According to TASK, interstitial H near the Al2O3–InAs(001) interface (In-terminated InAs) (2.1 Å into the InAs from interface 2, the lower cation-terminated (001) face of InAs against Al2O3, bonded to 1 As at charge +1, bonded to 1 In at charge -1) (remark: one site in one model; one charge is only metastable; includes a wider rearrangement of the stack; not converged with the cell's size; a charge may be bound only by the small cell; the same calculation in HSE06 missed its lab check) has a trap energy ET − EV for the +1/0 transition, with respect to the InAs valence band of 0.98 eV.